Simulation summary

[rSCAN] HfTi2Ru2NiGa2Al (space group Amm2) (remark: doubtful: it includes the strain energy of another functional's geometry): energy of mixing from Ti3Ru2NiGa2Al and Hf3Ru2NiGa2Al in the Amm2 structure = 13.40 meV/atom